Calculated properties

When a Ga atom (bonded to 5 O and 1 H; to 5 O without the defect; 2.06 Å from the defect) at interstitial H (charge -1; as H on metal; nearest metals Ga at 1.6 Å, Ga at 2.1 Å, Ga at 2.8 Å, Ga at 2.8 Å and Ga at 3.5 Å) in amorphous form of Ga2O3 is calculated with LAK on r²SCAN geometries (remark: such values missed their lab check; a learned potential made the glass; usually not the lowest form at this charge), the ⁷¹Ga NMR quadrupolar coupling parameter C_Q is 10.0 MHz.
We ran r²SCAN+rVV10//rev-vdW-DF2 on the elementary step CH3C(CH2)NC(CH2)N* → CH3CCH2* + CH2C(N)N* on NiSi(111) with mixed Ni/Si termination (remark: not checked against measurements) and found that its energy change of the surface reaction, each species adsorbed on its own is -0.88 eV.
We ran RPBE on r²SCAN+rVV10 geometries on lone Ga atom on a substrate-free pristine 1H-WS2 single layer (remark: the same calculation in r2SCAN+rVV10 missed its lab check) and found that its E_sheet + E_free atom − E_sheet+atom at the most stable site is 0.30 eV and its energy at the top of the pass-through barrier, relative to the atom far from the sheet is 5.76 eV.
We ran ωB97M-V/C-PCM//B3LYP-D4 on hydrolytic cleavage of the zirconium–oxygen bond of the ZrO2 model compound Zr(OH)2F-OZr(OH)3 by H2O in an aqueous medium (neat H₂O, hydrolytic route, 3 added explicit H₂O) (remark: this method missed its lab check; the metal has fewer neighbors than in many solids, so may react far more easily than its film; the metal may hold too few waters; ωB97M-V's barriers on metals are below measured ones; forms with a further bridge, which can be much lower, were left out) and found that its activation free energy at 25 °C (largest rise from the reactants or any earlier minimum) is 71.3 kJ mol⁻¹ and its log₁₀(k_TST/s⁻¹) per bond (pure H₂O, 25 °C) is 0.3.
We ran r²SCAN+rVV10 on the reaction N-H* + MoCl5 → N-MoCl4* + HCl at a full inhibitor layer of butylamine (bound by BuNH2 → C4H11N*; 1.7 per nm²), less one molecule per cell, on amorphous Si3N4 with 4.3 NH2 and 4.3 NH per nm² (1.16 nm² cell) (remark: not checked against measurements; its edge-sharing tetrahedra may be unusually reactive; one patch of a glass that a learned potential made; the slab has a lower form) and found that its reaction energy with the products still adsorbed, referenced to the separated reactants is -1.82 eV.
We ran HSE06-D3(BJ)//r²SCAN+rVV10 on the reaction GeH4(g) → GeH3* + H* (dissociative adsorption; GeH3 goes to the P atom and H to the Si atom) at the two atoms of one dimer (bare Si and bare P) on bare Si(001)-2×1 surface (cell cross-section 2.36 nm² parallel to the surface) (remark: not checked against measurements; its electronic state is in doubt) and found that its reactant adsorption energy (negative if bound) is -0.18 eV and its reaction energy from separated reactants to product is -1.72 eV.
When an O atom (bonded to 2 In and 2 Zn; 3.37 Å from the defect) at an O vacancy holding two H (charge +2; as one H on metal and a hydroxyl; the missing O was bonded to 4 Zn; nearest metals Zn at 2.0 Å, Zn at 2.3 Å, Zn at 2.3 Å, Zn at 2.3 Å and Zn at 3.5 Å) in a-In–Ga–Zn–O with cation ratio In:Ga:Zn = 1:1:4 is calculated with LAK on r²SCAN geometries (remark: such values missed their lab check; a learned potential made the glass), the C_Q (e²qQ/h) of ¹⁷O is -1.99 MHz.
When an O atom (bonded to 2 In and 2 Ga; 2.62 Å from the defect) at interstitial H (charge -1; as a hydroxyl; nearest metals Zn at 2.2 Å, In at 2.4 Å, In at 2.6 Å, Ga at 2.7 Å and Zn at 3.2 Å) in amorphous In-Ga-Zn oxide (In:Ga:Zn = 4:1:1) is calculated with r²SCAN (remark: such values missed their lab check; a learned potential made the glass; the structure isn't a minimum in HSE06; metals trap two of the electrons, and in HSE06 such forms are almost never as stable as charge +1; includes a lasting rearrangement of the glass; the sign means little, as η is near 1), the C_Q (e²qQ/h) of ¹⁷O is 2.23 MHz and the ηQ is 0.99.
When polar o-HfO2 with 3.12% of the cations replaced by Ba and 1.56% of the O sites left vacant as compensation (polar-phase (111) in-plane lattice, ε∥ = -3%, this phase in its lowest-energy epitaxial orientation, single quasirandom Hf31BaO63 supercell) is calculated with GGA-PBEsol (remark: not checked against measurements), the energy relative to the polar orthorhombic Pca2_1 film is 0.0 meV per formula unit.
When an O atom (bonded to 3 In and 1 Zn; 3.21 Å from the defect) at an O vacancy holding two H (charge 0; as two H on metals; the missing O was bonded to 4 In; nearest metals In at 2.3 Å, In at 2.6 Å, In at 2.6 Å, In at 2.8 Å and Zn at 3.0 Å) in amorphous indium-zinc oxide (1:2 In:Zn) is calculated with r²SCAN (remark: such values missed their lab check; a learned potential made the glass), the C_Q (e²qQ/h) of ¹⁷O is 2.57 MHz and the ηQ is 0.05.
We ran PBEsol on HSE06 geometries on a pair made of the O self-interstitial and the O self-interstitial in monoclinic HfO2 (charge +1, spin 1/2, about C1 symmetry, nucleus: Hf with 8 O at 2.04 to 2.82 Å, 2.82 Å from the atom with the most spin) (remark: the isotropic part lacks core polarization) and found that its isotropic component of the ¹⁷⁷Hf hyperfine tensor is 6.71 MHz and its b(¹⁷⁷Hf) in A∥ = a + 2b is 2.71 MHz.
When the band of the antisymmetric deformation of CH3 bonded to Si (6 modes per cell) at the reacting site after the step Ge-H* + SiMe3(NMe2) → Ge-SiMe3* + HNMe2 on H–Ge(100)(2×1) with one Ge–H bond per dimer atom (cell covering 1.3 square nanometres) is calculated with GGA-PBEsol (remark: the product may have lower forms), the intensity-weighted ⟨ν̃_harm⟩ is 1375 cm⁻¹.
We ran r²SCAN+rVV10 on a 3-atom Sb cluster on Mo(110) (lowest flat-lying form) and found that its r_min(Sb-Sb) within the cluster is 3.27 Å, its d_min to surface Mo is 2.69 Å, its cluster charge by Bader (QTAIM) partitioning is -0.92 e, its μ_spin(cluster), Hirshfeld is 0.0 μ_B and its adhesion energy relative to the free cluster frozen in its supported geometry (positive = bound) is 12.08 eV.
We ran CCSD(T)//ωB97X-D3(BJ) on the gas-phase dissociation C2F5Cl → CF2Cl + CF3 (parent molecule: chloropentafluoroethane) (remark: not checked against measurements) and found that its energy required to break the bond at T = 0 K is 4.01 eV.
We ran r²SCAN+rVV10 on a single Cu adatom on Ru(0001) with Mo in a quarter of its top layer (remark: the added element's arrangement is assumed) and found that its closest Ru separation at the diffusion saddle point (lowest-barrier hop) is 2.41 Å, its elevation above the unadsorbed surface's outermost atom at the activated state of the easiest hop is 2.00 Å, its Bader partial charge at the lowest-barrier hop's transition state is -0.01 e and its absolute value of the Hirshfeld-projected spin moment on the adatom, easiest-hop TS is 0.00 μ_B.
When missing O atom with N added, near the boundary of amorphous HfO2 on amorphous InGaZn4O7 (2.7 Å deep in a-InGaZn4O7, measured from interface 1) is calculated with HISS (remark: one site in one model; includes a wider rearrangement of the stack; the same calculation in HSE06 missed its lab check), the defect level (+3/+2) above EV of a-InGaZn4O7 is 1.95 eV and the defect level (+2/0) above EV of a-InGaZn4O7 is 2.32 eV.
We ran PBE0-D3(BJ) on the gas-phase reaction Sc(OAc)3 → Sc(OAc)2 + OAc and found that its r(Sc-O), leaving ligand, reactant geometry is 2.123 Å, its total WMBO to the leaving ligand is 0.79, its total Bader charge of the departing ligand in the reactant complex is -0.73 e and its electronic dissociation energy to unrelaxed fragments is 592 kJ mol⁻¹.
We ran r²SCAN + one-dimensional multiphonon theory with HSE06 coupling on a substitutional Os impurity at the Zr site in monoclinic ZrO2 (spin state with total moment 3 μB for defect charge +1 and 2 μB for defect charge 0) (remark: from an extrapolated curve; other routes probably dominate; such values missed their lab check badly, and real capture can be far faster) and found that its direct nonradiative multiphonon electron capture cross section at room temperature, initial charge state +1 is 3.8e-19 cm².
We ran r²SCAN on interstitial O in amorphous In-Ga-Zn-O with an In:Ga:Zn atomic ratio of 1:3:6 (at a site where it rests at charge 0 as a peroxide ion, with O bonded to Ga at 1.94 Å, Ga at 1.97 Å, Zn at 2.35 Å, and O bonded to Zn at 2.06 Å, Zn at 2.32 Å, Zn at 2.49 Å, Fermi level at the conduction band minimum, against ½O2) (remark: a learned potential made the glass; not checked against measurements, and a related check on crystals missed; one site in one model) and found that its formation energy in charge state -2 is -1.46 eV.
When the reaction O2* → 2 O* on Ni-terminated δ-Ni2Si(100) (axes b < a < c) is calculated with rev-vdW-DF2 (remark: it probably has a faster way to split), the dTS(O–O) of the breaking bond is 1.75 Å, the imaginary frequency of the transition state (magnitude, rigid slab) is 392 cm⁻¹, the q_Bader(ads) at the TS is -1.46 e and the ZPE difference between transition state and initial state is -0.03 eV.
When an O atom (bonded to 4 Zn; 3.15 Å from the defect) at an O vacancy holding one H (charge -1; as H on metal; the missing O was bonded to 1 Ga and 2 Zn; nearest metals Zn at 1.8 Å, Zn at 2.1 Å, Zn at 2.7 Å, Zn at 2.7 Å and Ga at 2.9 Å) in amorphous gallium-zinc oxide (1:5 Ga:Zn) is calculated with r²SCAN (remark: not checked against measurements; a learned potential made the glass; metals trap two of the electrons, and in HSE06 such forms are almost never as stable as charge +1; without the cell's charged background, about 0.2 eV higher per unit of positive charge; with the core hole its sign may differ), the initial-state O 1s core-level binding energy shift relative to the O average in the defect-free film is -0.16 eV and the initial-state contribution to the O 1s binding energy shift, referenced to the same atom with no defect present is 0.09 eV.
When interstitial Te inside the layer in free-standing monolayer 2H-MoTe2 is calculated with rev-vdW-DF2 (remark: such values missed their lab check), the E(2+/+) - E_VBM is -0.27 eV, the E_CBM - E(2+/+) is 1.37 eV and the Fermi-level position of the +2/+1 charge-state transition, with the vacuum level as zero is -5.35 eV.
We ran HSE06 on r²SCAN+rVV10 geometries on Nd in place of Hf at the 180° domain wall on (010) in polar orthorhombic (Pca21) Hf0.5Zr0.5O2 (with the tetragonal pattern reversed and the polar layers in register, which is locally Pbca, cations ordered in planes that alternate along c, charge -1, defect at (0, 0, 0) of the non-polar parent's cell, one defect per 53 Å² of wall) (remark: not checked against measurements; uncorrected for its images' field, which can attract the wall) and found that its trapping energy of the defect at the domain wall, positive if attractive is 0.070 eV and its magnitude of the defect energy difference between the two domains is 0.000 eV.
When a substitutional Ta impurity at the Y site in cubic Y2O3 (24d site, 6-fold O coordination, mean distance 2.28 Å) is calculated with DD-RSH-CAM, the minimum Ta–O interatomic distance in charge state +2 is 1.97 Å, the Ta dopant offset from the lattice site at q = +2 is 0.04 Å, the minimum Ta–O interatomic distance in charge state +1 is 2.00 Å, the Ta dopant offset from the lattice site at q = +1 is 0.04 Å, the minimum Ta–O interatomic distance in charge state 0 is 1.96 Å and the Ta dopant offset from the lattice site at q = 0 is 0.55 Å.
When a substitutional Ca impurity at the In site in bixbyite In2O3 (charge +1, spin 1, on the In site with 6 O at a mean 2.18 Å, about Ci symmetry, nucleus: O with 4 In at 2.14 to 2.32 Å, 2.68 Å from the atom with the most spin, mean of 2 alike) is calculated with HSE06 (remark: a lower, rearranged state exists), the net p-electron spin within the atom's projector augmented-wave sphere is 0.111 electrons.
When 4H-SiC (P63mc) with Ge on 6.25% of the C sites (3.0×10²¹ cm⁻³) (periodic array of neutral dopants, site beside 4 Si (hexagonal), at the undoped r2SCAN lattice, site symmetry 3m, no spin-orbit coupling) is calculated with LAK on r²SCAN geometries (remark: not checked against measurements; another form is close in energy, and other methods may prefer it; the valence band edge is ill-defined), the ΔE on doping of the lowest split VBM level is -0.324 eV, the spectral weight of the lowest VBM-derived level is 63 %, the energy shift upon doping of the second-lowest component of the split valence band maximum is 1.563 eV and the SW of the 2nd-lowest VBM sublevel is 29 %.
We ran LAK on r²SCAN geometries on a Zn atom (neighbours O at 1.91, 2.06, 2.06 and 2.22 Å; H at 1.61 Å; nearest metal In at 2.94 Å; 1.61 Å from the defect) at interstitial H (charge 0; as H on metal; nearest metals Zn at 1.6 Å, In at 2.0 Å, Zn at 2.5 Å, Zn at 2.7 Å and Ga at 3.0 Å) in amorphous form of InGaZnO4 (remark: a learned potential made the glass; the structure isn't a minimum in HSE06; the isotropic part lacks core polarization; this form is never the stable one in HSE06) and found that its zinc-67 isotropic hyperfine constant is -2.1 MHz, its principal ⁶⁷Zn HFCC (smallest in magnitude) is -7.5 MHz, its intermediate-magnitude principal component of the zinc-67 hyperfine interaction is -17.9 MHz and its ⁶⁷Zn hyperfine principal value (largest in magnitude) is 19.3 MHz.
We ran rev-vdW-DF2 on O absorbed interstitially just beneath the CoAl(110) surface with Al/Co termination (O coverage of 1.5 atoms/nm², most favorable site 2.15 to 4.3 Å beneath the surface) and found that its O vibrational frequency (lowest of three modes, frozen lattice) is 288 cm⁻¹, its O local vibrational mode (LVM) frequency, middle of three, host frozen is 329 cm⁻¹ and its wavenumber ν̃ of the highest of three localised oxygen vibrations in a static lattice is 725 cm⁻¹.
When the reaction Ti(N(CH3)2)2(NH3)* → Ti(N(CH3)2)2* + NH3* on N/Ti-terminated TiN(100) is calculated with harmonic transition-state theory on optB88-vdW//rev-vdW-DF2 (remark: the same calculation in rev-vdW-DF2 missed its lab check on barriers), the log10 of the forward rate constant in s⁻¹ at 200 °C is 6.9, the log10 of the forward rate constant in s⁻¹ at 300 °C is 7.9, the log10 of the forward rate constant in s⁻¹ at 400 °C is 8.6 and the log10 of the reverse rate constant in s⁻¹ at 300 °C, per site at unit coverages is 7.3.
We ran GGA-PBEsol on the 8-formula-unit SrTiO3 perovskite supercell with 3 Hf substituted for Ti (single SQS cell clamped at its stress-free shape and volume, P1 space group, pseudocubic setting with a ≤ b ≤ c, one domain, T = 0 K) (remark: the same calculation in r2SCAN+rVV10 missed its lab check; the cell is polar, so this may be a frozen ferroelectric's response; omits the quantum motion that keeps real SrTiO3 non-polar) and found that its orientationally averaged static dielectric constant is 66.0, its static dielectric constant ε0 in the a direction is 67.9, its εb(0) is 69.9 and its static dielectric constant along c is 60.2.
We ran ωB97X-D3(BJ) on gaseous Nb(NtBu)F⁻ (quartet, anion of: (tert-butylimido)fluoroniobium) (remark: a ground state's spin is unsure) and found that its R_Nb–N is 1.818 Å, its R_Nb–F is 2.007 Å and its bond angle ∠(F–Nb–N) is 151 degrees.
We ran r²SCAN-D4/SMD//B3LYP-D4 with no outer waters and a literature proton hydration energy on the ionization of [Cr(OH)(H2O)5]²⁺ in water to H⁺ and the conjugate base [Cr(OH)2(H2O)4]⁺ (remark: the same calculation in ωB97M-V/SMD missed its lab check; the method's mean absolute error on like measurements is 4.0 log units) and found that its −log₁₀ Ka (T = 25 °C) is 0.6.